crystal  system  functional  result
gaseous SiF⁻  triplet, anion of: fluorosilylidyne radical  ωB97X-D3(BJ)  Si–F interatomic distance 1.697 angstrom
intermediate in the aqueous cleavage of the Si-F bond of Si(OSiH3)(OH)2-F (a cluster model of fluorinated SiO2) by OH⁻  3 further explicit waters, etchant at 1 mol/L, associative path; at this point: adduct  B3LYP-D4/C-PCM  length of the Si–F bond to the leaving group 1.719 angstrom
first transition state in the aqueous cleavage of the Si-F bond of Si(OSiH3)3-F (a cluster model of fluorinated SiO2) by water (helped by NH3)  3 further explicit waters, etchant at 1 mol/L, associative path; at this point: Si-O forms  B3LYP-D4/C-PCM  length of the Si–F bond to the leaving group 1.657 angstrom; absolute value of the imaginary frequency 125 cm⁻¹; r(Si–O, forming) 2.265 angstrom; angle of the bond being formed to the leaving-group bond 179 °
gas-phase silyl-transfer TS leading from the reactants SiF$_4$ and SiH$_4$ to the products SiH$_3$SiF$_3$ and HF  singlet path  ωB97X-D3(BJ)  r(Si–F) for the bond being broken 1.89 angstrom; Mayer bond order (MBO) of the Si–F bond being broken 0.59; r(H–Si) for the bond being broken 1.84 angstrom; Mayer bond order (MBO) of the H–Si bond being broken 0.33; incipient Si–Si bond length 2.55 angstrom; Mayer bond-order index for the developing Si-Si bond 0.63
the product complex of the gas-phase silylation HfF4 + Si2H6 → Hf(SiH3)F3 + SiH3F  singlet  ωB97X-D3(BJ)  separation of the silicon and fluorine atoms between which the reaction forms a bond 1.66 angstrom; bond order (Mayer) of the Si–F bond formed on going from reactants to products 0.85
fourth transition state in the aqueous cleavage of the Si-F bond of Si(OSiH3)3-F (a cluster model of fluorinated SiO2) by water  3 further explicit waters, in pure water, associative path; at this point: Si-F breaks and 2 H transfers  B3LYP-D4/C-PCM  length of the Si–F bond to the leaving group 1.906 angstrom; absolute value of the imaginary frequency 202 cm⁻¹
transition state of the gas-phase reaction RuO4 + SiF(OSiH3)3 → RuO3(OSi(OSiH3)3)F  singlet path; second reactant: a molecular model of a fluoride; surface modeled: silica  ωB97X-D3(BJ)  r(Si–F) for the bond being broken 2.18 angstrom; Mayer bond order (MBO) of the Si–F bond being broken 0.25; length of the developing ruthenium–fluorine bond 2.05 angstrom; Mayer's bond order for the nascent ruthenium-fluorine bond 0.55; length of the developing silicon–oxygen bond 1.72 angstrom; Mayer's bond order for the nascent silicon-oxygen bond 0.84
second transition state in the aqueous cleavage of the Si-F bond of Si(SiH3)3-F (a cluster model of silicon after a halogen's etch) by OH⁻  4 further explicit waters, etchant at 1 mol/L, associative path; at this point: Si-F breaks  B3LYP-D4/C-PCM  length of the Si–F bond to the leaving group 2.280 angstrom; absolute value of the imaginary frequency 70 cm⁻¹
gas-phase silyl-transfer TS leading from the reactants TiF$_4$ and Si$_2$Cl$_6$ to the products Ti(SiCl$_3$)F$_3$ and SiCl$_3$F  singlet path  ωB97X-D3(BJ)  length of the developing silicon–fluorine bond 1.71 angstrom; Mayer's bond order for the nascent silicon-fluorine bond 0.76
second transition state in the aqueous cleavage of the Si-F bond of SiH2(SiH3)-F (a cluster model of silicon after a halogen's etch) by acid hydrolysis with H3O⁺  3 further explicit waters, etchant at 1 mol/L, associative path; at this point: Si-F breaks and H transfer  B3LYP-D4/C-PCM  length of the Si–F bond to the leaving group 2.101 angstrom; absolute value of the imaginary frequency 194 cm⁻¹
the transition state of the gas-phase ligand exchange RuF5 + Si2H6 → RuHF4 + SiH3SiH2F  quartet path  ωB97X-D3(BJ)  length of the developing silicon–fluorine bond 2.02 angstrom; Mayer's bond order for the nascent silicon-fluorine bond 0.40
gaseous SiF2(OMe)  name: difluoro(methoxo)silicon  ωB97X-D3(BJ)  centre-to-ligand Si–F distance 1.592 angstrom; Si–O interatomic distance 1.623 angstrom; fluorine–silicon–fluorine angle 108 °; minimum bond angle θ(F–Si–O) 107 °; maximum F-Si-O angle 110 °
gaseous SiF3I⁺  doublet, cation of: trifluoroiodosilane  ωB97X-D3(BJ)  centre-to-ligand Si–F distance 1.548 angstrom; Si–I interatomic distance 2.533 angstrom; θ$_{min}$(F–Si–F) 114 °; maximum F–Si–F valence angle 115 °; minimum bond angle θ(F–Si–I) 101 °; maximum F-Si-I angle 105 °
gaseous SiF2(NEt2)⁻  singlet, anion of: (diethylamido)difluorosilicon  ωB97X-D3(BJ)  centre-to-ligand Si–F distance 1.695 angstrom; Si–N interatomic distance 1.788 angstrom; fluorine–silicon–fluorine angle 94 °; angle subtended at Si by F and N 99 °
pre-reaction adduct in the vapor-phase ligand substitution IrF$_6$ + SiH$_3$N(CH$_3$)$_2$ → Ir(N(CH$_3$)$_2$)F$_5$ + SiH$_3$F  quartet  ωB97X-D3(BJ)  separation of the silicon and fluorine atoms between which the reaction forms a bond 2.36 angstrom; bond order (Mayer) of the Si–F bond formed on going from reactants to products 0.16
the reactant complex of the gas-phase ligand exchange AlF3 + SiH2Cl2 → AlHF2 + SiHCl2F  singlet  ωB97X-D3(BJ)  separation of the silicon and fluorine atoms between which the reaction forms a bond 2.66 angstrom; bond order (Mayer) of the Si–F bond formed on going from reactants to products 0.08